C16RuTa8Ti7 (#2) | DFT (r2SCAN) | formation energy -0.78 eV/atom
Cd4S5Zn (#160) | r²SCAN+rVV10 | density 4.70 g/cm³ | energy above competing phases 23 meV/atom | cohesive energy 3.03 eV/atom
BMg3N3 (#194), Cu interstitial (Cu_i) | DFT (r2SCAN) | volume that one added Cu atom takes up 11.9 Å³ | change of the cell's net moment with one Cu atom added 0.00 μB
(001)-oriented Cs2F4Hg surface (#139) | r²SCAN+rVV10 | surface energy 0.23 J/m2
Sc2Si4Y (#71) | DFT (r2SCAN) | magnetic moment 0.00 μB/atom
AgBa2O8P2 (#12) | hybrid DFT (HSE06) | calculated band gap 2.23 eV
(001)-oriented Be3Rh4Si surface (#139) | DFT (r2SCAN) | surface energy 2.54 J/m2
PtSi7O16 (C2) | DFT (r2SCAN) | magnetic moment 0.08 μB/atom